DFT results

Within r²SCAN+rVV10, the FeP2 (010)/Si2CN4 (100) interface is found to have an interface separation energy of 1.28 J m-2, a shortest film–substrate distance of 1.68 Å and an interfacial dipole shift of 0.27 eV.
a crystalline Al3Mo gate electrode on a-Al2O3, with 7 O/nm² at the interface was studied in r²SCAN with HSE06 band edges (remark: a learned potential made the glass; doubtful), where its hole Schottky barrier equals 5.137 eV.
Within r²SCAN+rVV10 with HSE06 band edges, GdVO4 (100) covered by rhombohedral InSe (0001) (remark: 4f levels left out) is found to have a barrier height for holes going from the film to the substrate of 2.75 eV and a barrier height for electrons going from the substrate to the film of -0.59 eV.
Measurements on Al on Al2O3 find a Schottky barrier for electrons of 2 eV (passive or anodic film on its parent metal, in electrolyte, internal photoemission). Within r²SCAN+rVV10 with HSE06 band edges, Fm-3m Al(111) on R-3c Al2O3(0001) (remark: this method failed a lab check: a barrier's change between two metals on one substrate) is found to have an electron Schottky barrier of 4.10 eV and a hole Schottky barrier of 4.10 eV.